First-principles data

One HCl molecule in compacted amorphous SiO2 (bottleneck of one cell, ring = 7 Si + 7 O, d(bottleneck center–nearest atom) = 1.89 Å in the unperturbed host, guest–host d_min = 1.53 Å for H···O) was studied in transition-state theory on r2SCAN+rVV10 (remark: not checked against measurements; the glass is a bond-switching model; for the intact gas, which may also react with the glass; uncertain by an order of magnitude or more; a real film may be far more permeable), where its log_10 of the 25 °C dilute-gas permeability through that cell, expressed in mol s⁻¹ m⁻¹ Pa⁻¹ equals -59.3, its log_10 of the 200 °C dilute-gas permeability through that cell, expressed in mol s⁻¹ m⁻¹ Pa⁻¹ equals -43.2, its log_10 of the 400 °C dilute-gas permeability through that cell, expressed in mol s⁻¹ m⁻¹ Pa⁻¹ equals -35.1 and its log_10 of the 900 °C dilute-gas permeability through that cell, expressed in mol s⁻¹ m⁻¹ Pa⁻¹ equals -26.8.